DFT results

r2SCAN+rVV10 run on CO (one molecule) on hexagonal bilayer SiO2 (free-standing, no defects), in its well within the opening finished: distance between the center of mass and the sheet midplane = 0.31 Å, acute angle between the line from the molecule's O to its C and the sheet's normal = 1 degrees, Bader charge of the molecule = -0.03 e, shortest distance from the molecule's O to the sheet's O = 2.96 Å, shortest O(molecule)–Si(sheet) distance = 3.15 Å, O-C bond length in the molecule = 1.137 Å
r2SCAN+rVV10 run on one CO molecule on free-standing monolayer h-BN with a triangular nine-atom hole (six B and three N) whose 9 rim atoms each carry one H, in its well within the opening finished: distance between the center of mass and the sheet midplane = 1.93 Å, lateral COM distance from the defect centre = 1.68 Å, angle between the line from the molecule's O to its C and the normal that points away from the sheet = 137 degrees, Bader charge of the molecule = -0.01 e, shortest C(molecule)–N(sheet) distance = 3.12 Å, shortest C(molecule)–H(sheet) distance = 2.87 Å
r2SCAN+rVV10 run on single O2 molecule on a suspended graphene membrane with a nanopore left by one missing six-membered ring and 6 oxygen atoms replacing the rim carbons, at the saddle point for passage through the sheet finished: distance between the center of mass and the sheet midplane = 0.39 Å, lateral COM distance from the defect centre = 0.00 Å, acute angle between the molecule's axis and the sheet's normal = 0 degrees, Bader charge of the molecule = -0.01 e, shortest distance from the molecule's O to the sheet's O = 2.84 Å, O-O bond length in the molecule = 1.221 Å